{"compound": "RbWO3 (2 1 0)", "space_group": "Pm-3m", "method": "r2SCAN+rVV10", "γ_surf [J/m2]": 1.28}
{"compound": "GaTe3", "space_group": "P-3m1", "method": "r2SCAN+D4", "density ρ [g/cm3]": 5.80, "decomposition energy ΔEd (compound minus competing phases) [meV per atom]": 138}
{"compound": "MnTiN2", "space_group": "I41/amd", "method": "r²SCAN", "density ρ [g/cm3]": 5.68, "decomposition energy ΔEd (compound minus competing phases) [meV per atom]": 30, "E_coh [eV/atom]": 5.61, "electronic DOS g(EF) [per eV per atom]": 0.30}
{"compound": "NbRhPd2", "space_group": "I4/mmm", "method": "r²SCAN", "shear elastic modulus [GPa]": 97, "modulus of elasticity [GPa]": 256}